First-principles data

With r²SCAN's harmonic phonons, we obtain for orthorhombic K2Se3 (potassium triselenide) (space group Cmc21, orthorhombic) a band-gap ZPR (fixed lattice, r2SCAN phonons) of -112 meV and a band gap renormalization at 300 K (fixed lattice, r2SCAN phonons) of -259 meV.